First-principles data

formula	symmetry	case	theory	remark	phonon frequency (below which 50% of the heat is carried) [THz]	phonon mean free path (below which 50% of the heat is carried) [nm]
magnesium monoxide	-	iron at an interstitial site, defect density 1e20 cm-3, +2 charge state, 4 unpaired spins, 300 K, BTE-RTA, electron-phonon scattering not included	PBEsol (partly with r²SCAN force constants) + T-matrix and Boltzmann transport	the same calculation in r2SCAN missed its lab check on dopants that give free carriers; the defect's scattering is probably a little low; leaves out scattering by the defect's spin or reorientation	6.2	19
monoclinic hafnium(IV) oxide	P2_1/c, #14	indium substituting for hafnium, defect charge -1, conc. 1E20 cm-3, temp. 300 K, relaxation-time approx., w/o free-carrier scattering	HSE06 (partly with r²SCAN force constants) + T-matrix and Boltzmann transport	the same calculation in r2SCAN missed its lab check on dopants that give free carriers; the defect's scattering is probably a little low; the host's anharmonic force constants fit less well than usual	2.3	41